DFT (r2SCAN) predicts that ScSi3N5 (P2_1/m) has an energy of formation of -1.41 eV/atom.